Computed values

FePdSbO5 [P-1] was studied in r2SCAN+U+rVV10 (remark: the magnetic order is undecided), where its max. atomic moment equals 4.02 μB, its saturation magnetisation μ_0M_s equals 0.00 T, its absolute spin polarisation at the Fermi level equals 0.00 % and its energy advantage of parallel spin alignment over the best alternative arrangement equals -58.3 meV per magnetic atom.

Within r2SCAN+rVV10, zinc iron aluminum telluride (ZnFeAl2Te6) [P1] is found to have a density of 5.16 g/cm3, a formation energy with respect to competing phases of 101 meV atom⁻¹ and a cohesive energy of 3.23 eV atom⁻¹.

Within r2SCAN with spin-orbit coupling, InGeSb [Pnma] is found to have a signed inversion gap at the r2SCAN level (positive if normal, negative if inverted) of -0.64 eV.

Bi (bismuth) [I-43d] was studied in r2SCAN+rVV10, where its density equals 11.05 g/cm3, its formation energy with respect to competing phases equals 130 meV atom⁻¹, its cohesive energy equals 2.39 eV atom⁻¹ and its DOS(EF) equals 0.58 per eV per atom. When Bi (R-3m) is measured, the density is 9.747 g/cm³ (at STP) and the cohesive energy is 207.1 kJ/mol (atomisation enthalpy at 298 K).